Calculated properties

We ran RPBE on a Si16 Ta7 W1(311) slab in P222 and found that its ΔE_H (RPBE) is -0.28 eV, its ΔE_N (RPBE) is -0.68 eV and its RPBE adsorption energy difference E<sub>ads</sub>(H) − E<sub>ads</sub>(N) is 0.40 eV.
When a Li1 Ni16 Si24 Te8(0001) slab in P3m1 is calculated with RPBE, the ΔE_H (RPBE) is 0.72 eV.
When a Ge2 Pd6 Te1(011) slab in Pnma is calculated with RPBE, the ΔE_H (RPBE) is -0.04 eV.
When Mg2 Ni1 Zn3 in R-3m is calculated with RPBE, the ΔE_H (RPBE) is -0.11 eV.
We ran RPBE on a Cu2 Ni1 Sn1(100) slab in Pmn2<sub>1</sub> and found that its ΔE_H (RPBE) is -0.29 eV.
We ran RPBE on a Ni1 Pd2(0001) slab in P-3m1 (slab: large) and found that its ΔE_H (RPBE) is -0.16 eV, its ΔE_S (RPBE) is -0.70 eV and its RPBE adsorption energy difference E<sub>ads</sub>(H) − E<sub>ads</sub>(S) is 0.54 eV.
We ran RPBE on an As4 Mg2 Sn1 Ti1(001) slab in I-42m (remark: relaxed again to a volume 11% larger than its try's) and found that its ΔE_H (RPBE) is 0.08 eV.
We ran RPBE on a La1 Pr1 Sn6(112) slab in P4/mmm and found that its ΔE_H (RPBE) is 0.46 eV, its adsorption energy of CO calculated with the RPBE functional is -0.48 eV and its DFT-RPBE adsorption energy of atomic hydrogen minus that of CO is 0.94 eV.
When a B2 Ru2 Y1(111) slab in Fddd (slab: large) is calculated with RPBE, the ΔE_H (RPBE) is -0.79 eV, the ΔE_N (RPBE) is -0.99 eV and the RPBE adsorption energy difference E<sub>ads</sub>(H) − E<sub>ads</sub>(N) is 0.19 eV.
When the (110) surface of KAgO in I4/mmm is calculated with RPBE (remark: relaxed again to a volume 10% larger than its try's), the ΔE_H (RPBE) is 0.17 eV.
We ran RPBE on an O4 Sr2 Ta1(001) slab in I4/mmm and found that its ΔE_H (RPBE) is -0.49 eV.
We ran RPBE on an Al1 Cu2 Pt4 Zn1(112) slab in P4/mmm and found that its ΔE_H (RPBE) is -0.47 eV and its DFT-RPBE adsorption energy of atomic hydrogen minus that of OH is -0.42 eV.
We ran RPBE on a Cu1 Ni2 Ta1(001) slab in C2/m and found that its ΔE_H (RPBE) is -0.14 eV, its adsorption energy of OH calculated with the RPBE functional is 0.23 eV and its DFT-RPBE adsorption energy of atomic hydrogen minus that of OH is -0.37 eV.
We ran RPBE on a Cu4 Ni1 Zn1(0001) slab in P-6 (remark: relaxed again to a volume 8% larger than its try's) and found that its ΔE_H (RPBE) is -0.25 eV.
We ran RPBE on an Au11 Mg6 Re1 Sc6 Sn12(100) slab in Pm and found that its ΔE_H (RPBE) is -0.16 eV, its ΔE_S (RPBE) is -1.41 eV and its RPBE adsorption energy difference E<sub>ads</sub>(H) − E<sub>ads</sub>(S) is 1.24 eV.
We ran RPBE on the (10-116) surface of Dy2Mg2NiCuBi4 in R3m (remark: relaxed again to a volume 13% larger than its try's) and found that its ΔE_H (RPBE) is -0.32 eV.
We ran RPBE on the (111) surface of RuZn6 in Fm-3m and found that its ΔE_H (RPBE) is -0.54 eV, its ΔE_S (RPBE) is -1.39 eV and its RPBE adsorption energy difference E<sub>ads</sub>(H) − E<sub>ads</sub>(S) is 0.85 eV.
When a Ga1 Ni2 Ta1(110) slab in Fm-3m is calculated with RPBE, the ΔE_H (RPBE) is -0.66 eV, the adsorption energy of OH calculated with the RPBE functional is -1.60 eV and the DFT-RPBE adsorption energy of atomic hydrogen minus that of OH is 0.93 eV.
We ran RPBE on a C1 O1 Zr2(10-14) slab in R-3m (slab: large) and found that its ΔE_H (RPBE) is -0.28 eV.
When the (100) surface of MgTi6N8 in Fm-3m (slab: large) is calculated with RPBE, the ΔE_H (RPBE) is -1.60 eV, the ΔE_Cl (RPBE) is -0.97 eV and the RPBE adsorption energy difference E<sub>ads</sub>(H) − E<sub>ads</sub>(Cl) is -0.63 eV.
When a Li1 N2 O4 Zr4(001) slab in P2/m (slab: large) is calculated with RPBE, the ΔE_H (RPBE) is 0.37 eV.
When a C4 Ga3 Ta2 Ti4(0001) slab in P-6m2 (slab: large) is calculated with RPBE, the ΔE_H (RPBE) is -0.25 eV.
We ran RPBE on the (001) surface of Cu6As2Se in P4/nmm (slab: large) and found that its ΔE_H (RPBE) is 0.66 eV, its adsorption energy of CO calculated with the RPBE functional is -0.26 eV and its DFT-RPBE adsorption energy of atomic hydrogen minus that of CO is 0.92 eV.
When a Hf1 Mg1 Pd1(001) slab in P4/nmm is calculated with RPBE, the ΔE_H (RPBE) is -0.07 eV, the adsorption energy of CO calculated with the RPBE functional is -0.49 eV and the DFT-RPBE adsorption energy of atomic hydrogen minus that of CO is 0.43 eV.
When the (100) surface of NiRhPb3 in Pnma is calculated with RPBE, the ΔE_H (RPBE) is -0.07 eV.
We ran RPBE on the (001) surface of Rh7Au5Be10 in Amm2 and found that its ΔE_H (RPBE) is -0.08 eV.
When an As2 Hf3 Si3 Te1(001) slab in P4/nmm is calculated with RPBE, the ΔE_H (RPBE) is 0.50 eV, the adsorption energy of OH calculated with the RPBE functional is 1.40 eV and the DFT-RPBE adsorption energy of atomic hydrogen minus that of OH is -0.90 eV.
We ran RPBE on a Hf4 N3 Zn2(0001) slab in P-3m1 (slab: large) and found that its ΔE_H (RPBE) is -0.28 eV.
When the (110) surface of Co2AlB2 in I41/amd is calculated with RPBE, the ΔE_H (RPBE) is -0.28 eV, the ΔE_N (RPBE) is -0.57 eV and the RPBE adsorption energy difference E<sub>ads</sub>(H) − E<sub>ads</sub>(N) is 0.28 eV.
When a B4 Ti1 W2(112) slab in Immm is calculated with RPBE, the ΔE_H (RPBE) is -0.34 eV.
We ran RPBE on a Li1 Pd2 Sc1 Te2(0001) slab in R-3m and found that its ΔE_H (RPBE) is 0.22 eV.
When a Co3 Ge3 Ir1 Sb6 Se3(10-11) slab in R-3 is calculated with RPBE, the ΔE_H (RPBE) is -0.45 eV.